formula	system	theory	Si-O Wiberg bond order (bond to the leaving group)	IAO atomic charge at the Si centre [e]	IAO charge on the leaving O [e]
first intermediate in the aqueous cleavage of the Si-O bond of SiF2-O in the ring SiF2O(SiH2O)2 (a cluster model of strained SiO2) by H3PO4	3 further explicit waters, etchant at 1 mol/L, associative path; at this point: adduct	ωB97M-V/SMD//B3LYP-D4	0.56	1.96	-1.03